## Ga2 Ir2 Li2 Ti1 Zn1 (space group P-4m2)
r2SCAN meta-GGA results
reflectance (450 nm): 51 %
reflectance (550 nm): 52 %
reflectance (633 nm): 45 %
reflectance (650 nm): 43 %

## Br1 F1 H1 Rb1 (space group Cm)
r²SCAN+rVV10 results
mean electron mass: 0.41 m_e

## Co1 Ru1 Si2 Y1 (space group I-4m2)
HSE06 hybrid DFT results
computed band gap: 0.00 eV

## Nb1 O6 Ta1 V1 (space group P-31c)
r²SCAN+U results
electrons per atom (filled shells, Ta 5d): 2.4
band centre from the valence band top (filled shells, Ta 5d): -6.08 eV
electrons per atom (filled shells, Nb 4d): 2.5
band centre from the valence band top (filled shells, Nb 4d): -6.06 eV
electrons per atom (filled shells, V 3d): 3.4
band centre from the valence band top (filled shells, V 3d): -1.39 eV